Calculated properties

According to r2SCAN, SnSc3N (space group Pm-3m, #221) has a density of states at the Fermi energy of 0.57 per eV per atom.